First-principles data

According to r²SCAN+U, Cs2UF6 (Immm) has an effective density of valence states at 300 K of 1e+21 per cm³ and a distance to the next valence band of its spin of 0.20 eV.
At the DFT-r2SCAN level, cesium strontium plutonium oxide (Cs$_2$Sr$_2$PuO$_6$) (C2/m) shows an effective density of valence states at 300 K of 9.3e+20 per cm³, a distance to the next valence band of its spin of 0.76 eV and a distance to the valence top of the other spin of 1.35 eV.
According to r²SCAN+rVV10, francium rubidium americium chloride (Fr$_2$RbAmCl$_6$) (Fm$\bar{3}$m) has an effective density of valence states at 300 K of 1.1e+21 per cm³, a distance to the next valence band of its spin of 0.00 eV and a distance to the valence top of the other spin of 1.86 eV.
At the r²SCAN+U level, lithium vanadium oxide (Li$_3$V$_5$O$_8$) (C2/m) shows an effective density of valence states at 300 K of 4.3e+20 per cm³, a distance to the next valence band of its spin of 0.03 eV and a distance to the valence top of the other spin of 0.01 eV.
At the DFT-r2SCAN level, PuOF$_2$ (C2/c) shows an effective density of valence states at 300 K of 9.7e+19 per cm³, a distance to the next valence band of its spin of 0.15 eV and a distance to the valence top of the other spin of 1.54 eV.
According to r²SCAN+U, rhombohedral cerium oxyfluoride has an effective density of valence states at 300 K of 7.6e+20 per cm³, a distance to the next valence band of its spin of 0.11 eV and a distance to the valence top of the other spin of 2.99 eV.
According to r²SCAN+U, Ca2Cr2O7 (P-1) has an effective density of valence states at 300 K of 1.2e+20 per cm³, a distance to the next valence band of its spin of 0.01 eV and a distance to the valence top of the other spin of 2.14 eV.
According to r²SCAN+U, cadmium iron oxide (Cd$_2$Fe$_2$O$_7$) (Fd$\bar{3}$m) has an effective density of valence states at 300 K of 7.1e+20 per cm³, a distance to the next valence band of its spin of 0.00 eV and a distance to the valence top of the other spin of 0.31 eV.
At the r²SCAN+U level, Ni2MnSbO6 (P1) shows an effective density of valence states at 300 K of 9.8e+19 per cm³, a distance to the next valence band of its spin of 0.45 eV and a distance to the valence top of the other spin of 0.47 eV.
According to r²SCAN+U, Cs2WBrF6 (C2/m) has an effective density of valence states at 300 K of 6.6e+20 per cm³, a distance to the next valence band of its spin of 0.05 eV and a distance to the valence top of the other spin of 0.14 eV.
At the DFT-r2SCAN level, Ra2AgF6 (Cmce) shows an effective density of valence states at 300 K of 3.5e+20 per cm³, a distance to the next valence band of its spin of 0.00 eV and a distance to the valence top of the other spin of 0.28 eV.
According to r²SCAN+U, calcium cobalt iron oxide (Ca$_{12}$Co$_7$FeO$_{24}$) (P2) has an effective density of valence states at 300 K of 2.1e+20 per cm³, a distance to the next valence band of its spin of 0.03 eV and a distance to the valence top of the other spin of 0.05 eV.
At the r²SCAN+U+rVV10 level, CsPmMnBr6 (P312) shows an effective density of valence states at 300 K of 3.7e+20 per cm³, a distance to the next valence band of its spin of 0.00 eV and a distance to the valence top of the other spin of 0.62 eV.
According to r²SCAN+U, V$_3$O$_5$F (P$\bar{1}$) has an effective density of valence states at 300 K of 2e+20 per cm³, a distance to the next valence band of its spin of 0.02 eV and a distance to the valence top of the other spin of 1.62 eV.
At the r²SCAN+rVV10 level, sodium scandium neptunium selenide (Na$_3$ScNp$_2$Se$_6$) (C2/m) shows an effective density of valence states at 300 K of 3.1e+19 per cm³, a distance to the next valence band of its spin of 0.00 eV and a distance to the valence top of the other spin of 1.65 eV.
According to r²SCAN+rVV10, lithium thallium rhenium chloride (Li$_2$TlReCl$_8$) (P$\bar{1}$) has an effective density of valence states at 300 K of 6.5e+19 per cm³, a distance to the next valence band of its spin of 1.37 eV and a distance to the valence top of the other spin of 0.21 eV.
According to r²SCAN+U, CaCo(SeO$_4$)$_2$ (R$\bar{3}$) has an effective density of valence states at 300 K of 6.6e+20 per cm³, a distance to the next valence band of its spin of 0.11 eV and a distance to the valence top of the other spin of 0.29 eV.
According to r²SCAN+U+rVV10, francium molybdenum chloride (FrMoCl$_6$) (C2/c) has an effective density of valence states at 300 K of 6.4e+19 per cm³, a distance to the next valence band of its spin of 0.16 eV and a distance to the valence top of the other spin of 0.67 eV.
According to r²SCAN+rVV10, PuH$_2$Cl$_8$ (P$\bar{1}$) has an effective density of valence states at 300 K of 1.4e+20 per cm³, a distance to the next valence band of its spin of 0.10 eV and a distance to the valence top of the other spin of 0.27 eV.
According to r²SCAN+U, RbNiCrF6 (P312) has an effective density of valence states at 300 K of 1.8e+21 per cm³, a distance to the next valence band of its spin of 0.01 eV and a distance to the valence top of the other spin of 1.09 eV.
At the r²SCAN+U level, Ag3UI2Cl6 (C2/m) shows an effective density of valence states at 300 K of 4.7e+19 per cm³, a distance to the next valence band of its spin of 0.10 eV and a distance to the valence top of the other spin of 0.01 eV.
According to r²SCAN+rVV10, potassium sodium plutonium bromide (KNaPuBr$_6$) (P$\bar{3}$1c) has an effective density of valence states at 300 K of 1.2e+20 per cm³, a distance to the next valence band of its spin of 0.00 eV and a distance to the valence top of the other spin of 0.39 eV.
According to r²SCAN+U, cobalt manganese niobium oxide (Co$_3$Mn$_3$Nb$_2$O$_{16}$) (P1) has an effective density of valence states at 300 K of 2.7e+20 per cm³, a distance to the next valence band of its spin of 0.03 eV and a distance to the valence top of the other spin of 0.10 eV.
According to DFT-r2SCAN, actinium manganese plutonium sulfide (Ac$_2$MnPuS$_6$) (R$\bar{3}$) has an effective density of valence states at 300 K of 9.7e+19 per cm³, a distance to the next valence band of its spin of 0.11 eV and a distance to the valence top of the other spin of 0.97 eV.